{"formula": "cubic WFe2Zn", "sg": "Fm-3m, #225", "xc": "DFT-r2SCAN", "mean W Bader volume [Å3]": 16.4, "mean Fe Bader volume [Å3]": 11.8, "mean Zn Bader volume [Å3]": 11.7}
{"formula": "monoclinic Sc3Zn4Al2", "sg": "C2/m, #12", "xc": "DFT-r2SCAN", "mean Sc Bader volume [Å3]": 12.1, "mean Zn Bader volume [Å3]": 21.9, "mean Al Bader volume [Å3]": 17.0}